HSE06 gives Nd5O4(TeO3)2Cl3 (space group C2/m, no. 12) (remark: 4f levels left out) a calculated smallest direct gap of 4.87 eV. HSEsol gives Zn2Si2As3P (space group C2, no. 5) a calculated smallest direct gap of 1.68 eV, a calculated energy gap including spin-orbit interaction of 1.63 eV, a crystallographic density D_x of 4.49 g/cm³ and a decomposition energy ΔE_d (compound minus competing phases) of 3 meV/atom.